Task: estimate the r2SCAN meta-GGA result for the Pd-Au-Al compound PdAu2Al6 in Immm.
Answer: lattice parameter a 4.234 Å, b lattice parameter 5.977 Å, unit-cell parameter c 12.67 Å, density ρ 6.861 g/cc, mean NN distance 2.557 Å and minimum atomic pair distance r_min 2.537 Å

Task: estimate the PET-OMat-S (machine-learned potential) result for the Ca-La-Y compound Ca2LaY in P4mm.
Answer: mean atomic volume 38.3 Å^3/atom

Q: What does DFT (PBEsol) give for GaAl2In2BP6 in Cm?
A: The harmonic mean of the directional hole effective masses is 0.305 mₑ.

Q: What does r2SCAN+SOC give for the (100) face of lanthanum platinum aluminum silicide LaPtAlSi2 in I4mm (6.5 Å thick layer)?
A: The electronic density of states near the Fermi level (within about 0.2 eV) is 0.435 states/eV per atom.